Simulation summary

* pentane-2,4-dionate on the Mo(110) surface, 1.75 nm² cell, acac: acetylacetonate: rev-vdW-DF2 (remark: a forced packing, past saturation) electron work function at a surface coverage of 3.4 nm⁻² 3.06 eV, adsorbate Bader charge, averaged over the adlayer, at 3.4 adsorbates/nm² -1.65 e, electron work function at a surface coverage of 4.0 nm⁻² 2.99 eV, adsorbate Bader charge, averaged over the adlayer, at 4.0 adsorbates/nm² -1.51 e, electron work function at a surface coverage of 4.6 nm⁻² 3.47 eV, adsorbate Bader charge, averaged over the adlayer, at 4.6 adsorbates/nm² -1.29 e
* Cu in Fm-3m, free-standing 0.83 nm thick (111) film, 4 atomic layers: r2SCAN (remark: this method missed its lab check on elements' work functions) electron work function 4.82 eV
* an adlayer of MeCp on Ru(0001), 1.59 nm² cell: rev-vdW-DF2 electron work function at a surface coverage of 0.6 nm⁻² 4.66 eV, adsorbate Bader charge, averaged over the adlayer, at 0.6 adsorbates/nm² -0.32 e, electron work function at a surface coverage of 1.3 nm⁻² 4.18 eV, adsorbate Bader charge, averaged over the adlayer, at 1.3 adsorbates/nm² -0.38 e, electron work function at a surface coverage of 1.9 nm⁻² 3.84 eV, adsorbate Bader charge, averaged over the adlayer, at 1.9 adsorbates/nm² -0.44 e
* Ir in Fm-3m, free-standing 0.68 nm thick (110) film, 5 monolayers: PBEsol on rescaled r2SCAN geometries (remark: this method missed its lab check on elements' work functions) electron work function 4.83 eV